Computed values

We ran ωB97X-D3(BJ) on the gas-phase reaction MoO2Cl2 + C6H5OH → MoO(OC6H5)(OH)Cl2 (second reactant: a molecular model of a phenolic hydroxyl; surface modeled: an oxidised carbon mask, or a resist) and found that its Hirshfeld charge on Mo in the product is 0.90 e.
We ran ωB97X-D3(BJ) on the gas-phase reaction MoOCl4 + C6H5OH → Mo(OC6H5)(OH)Cl4 (second reactant: a molecular model of a phenolic hydroxyl; surface modeled: an oxidised carbon mask, or a resist) and found that its Hirshfeld charge on Mo in the product is 0.82 e.
When the gas-phase reaction MoOF4 + cyclo[OSiH2OSiH2OSiH2OSiH2] → MoO(OSiH2OSiH2OSiH2OSiH2F)F3 (second reactant: a molecular model of a siloxane ring of four Si; surface modeled: silica) is calculated with ωB97X-D3(BJ) (remark: the new group bends back onto the metal, which a surface may not allow), the Hirshfeld charge on Mo in the product is 1.06 e and the Hirshfeld charge of the reaction-site Si atom in the product is 0.47 e.
When the gas-phase addition of H<sub>2</sub>O to MoO<sub>2</sub>F<sub>2</sub> to form MoO(OH)<sub>2</sub>F<sub>2</sub> is calculated with ωB97X-D3(BJ), the Hirshfeld charge on Mo in the product is 1.07 e.
When the gas-phase addition of H<sub>2</sub>O to MoOCl<sub>3</sub> to form Mo(OH)<sub>2</sub>Cl<sub>3</sub> is calculated with ωB97X-D3(BJ), the Hirshfeld charge on Mo in the product is 0.81 e.
When the oxidative addition MoCl<sub>4</sub>(g) + H<sub>2</sub>O(g) → MoH(OH)Cl<sub>4</sub>(g) is calculated with ωB97X-D3(BJ), the Hirshfeld charge on Mo in the product is 0.71 e.
We ran ωB97X-D3(BJ) on the gas-phase reaction MoCl5 + SiH3OSiOSiH3 → Mo(SiCl(OSiH3)2)Cl4 (second reactant: a molecular model of a twofold Si, which is a silylene; surface modeled: silica) (remark: the new group bends back onto the metal, which a surface may not allow) and found that its Hirshfeld charge on Mo in the product is 0.51 e and its Hirshfeld charge of the reaction-site Si atom in the product is 0.41 e.
We ran ωB97X-D3(BJ) on the gas-phase reaction MoO2Br2 + SiH(NH2)3 → MoH(O)(OSi(NH2)3)Br2 (second reactant: a molecular model of a hydride on nitride; surface modeled: silicon nitride) (remark: the new group bends back onto the metal, which a surface may not allow) and found that its Hirshfeld charge on Mo in the product is 0.75 e and its Hirshfeld charge on Si in the product is 0.49 e.
We ran ωB97X-D3(BJ) on the gas-phase insertion MoO2F2 + SiCl2 → MoO2(SiCl2F)F (remark: a species has a lower, rearranged form) and found that its Hirshfeld charge on Mo in the product is 0.88 e and its Hirshfeld charge on Si in the product is 0.29 e.
When the gas-phase addition MoO2(acac)2 + NH3 → MoO(acac)2(NH2)(OH) (acac: acetylacetonate) is calculated with ωB97X-D3(BJ), the Hirshfeld charge on Mo in the product is 0.96 e.